formula & space group & case & theory & remark & ionization potential (IP) [eV] \\
\hline
GaTeCl & - & tin-for-gallium substitution (Sn_Ga) in a sheet, 1 in 12 & HSE06@PBE & - & 5.8 \\
TaNbO5 & Pmn2_1 & (100) surface plane, 5.8 Å film & revTPSS & - & 6.1 \\
ordered WSe1.5S0.5 & Cm & two-dimensional crystal, 1 layer & r²SCAN+D3(BJ) & - & 5.4 \\
alpha-Al2O3 & - & (0001) surface plane, 4.4 Å film & r2SCAN & - & 5.8 \\
AlBNP & P3m1 & (11-20) surface plane, 4.8 Å film & rev-vdW-DF2 & - & 5.7 \\
BiSbSeTe2 & C2/m & sheet, 2 layers & PBE+D3(BJ) & - & 4.9 \\
Ge2SiC & P3m1 & (11-20) surface plane, 7.1 Å film & r²SCAN+rVV10 & - & 4.8 \\
CdSbSe3 & - & neutral selenium monovacancy (V_Se) in a sheet, 30-atom cell & PBEsol & doubtful & 5.6 \\
ordered GaTe0.5Se0.5 & P3m1 & two-dimensional crystal, 4 layers & HSE06@PBE & - & 5.0 \\
Li4NH & I4_1/a & (001) surface plane, 12.3 Å film & r2SCAN & - & 2.4 \\
β-SiC & - & (110) surface plane, 9.3 Å film, hydrogen-capped & vdW-DF & - & 5.4 \\
ordered Sb2S0.5Se2.5 & - & neutral selenium monovacancy (V_Se) (site 2 of 3) in a sheet, 20-atom cell & TPSS & - & 4.8 \\